| Crystal | Symmetry | System | experimental value | Theory | Computed band gap Eg [eV] |
|---|---|---|---|---|---|
| monoclinic MnCdS2 | Cm | - | Mn0.5Cd0.5S (alloy): optical gap 2.24 eV (powder, direct-gap plot, (αhν)^2, diffuse reflectance Tauc plot) | HSE | 2.6 |
| trigonal AlNdSi2 | P-3m1 | under biaxial strain of +0.8% in the (0001) plane | - | HISS | 0.0 |